Within r2SCAN meta-GGA, Ba2MgOsO6 (Fm-3m, no. 225) is found to have an energy released on CO2 uptake of 1.27 eV per molecule and a first-step gravimetric CO2 capacity of 15.0 %. Ba2LuOsO6 (Fm-3m, no. 225) was studied in r2SCAN meta-GGA, where its energy released on CO2 uptake equals 1.27 eV per molecule and its first-step gravimetric CO2 capacity equals 10.0 %. Ba3Mn2O8 (barium manganate(V)) (R-3m, no. 166) was studied in r2SCAN meta-GGA, where its energy released on CO2 uptake equals 1.29 eV per molecule and its first-step gravimetric CO2 capacity equals 6.8 %. Sr3ZnRhO6 (R-3c, no. 167) was studied in r2SCAN meta-GGA, where its energy released on CO2 uptake equals 2.25 eV per molecule and its first-step gravimetric CO2 capacity equals 8.3 %. Ba2ScPaO6 (Fm-3m, no. 225) was studied in r2SCAN meta-GGA, where its energy released on CO2 uptake equals 1.89 eV per molecule and its first-step gravimetric CO2 capacity equals 6.8 %. Within r2SCAN meta-GGA, Sr2MgOsO6 (I4/m) is found to have an energy released on CO2 uptake of 1.26 eV per molecule and a first-step gravimetric CO2 capacity of 18.1 %. Ba2ScOsO6 (Fm-3m) (species: CO2, start: crystal) was studied in DFT (PBE), where its energy released on CO2 uptake equals 1.17 eV per molecule and its first-step gravimetric CO2 capacity equals 12.7 %. Sr2ScOsO6 double perovskite was studied in r2SCAN meta-GGA, where its energy released on CO2 uptake equals 1.28 eV per molecule and its first-step gravimetric CO2 capacity equals 11.6 %. NaBa2PuO6 (Fm-3m, no. 225) was studied in r2SCAN meta-GGA, where its energy released on CO2 uptake equals 1.60 eV per molecule and its first-step gravimetric CO2 capacity equals 10.4 %.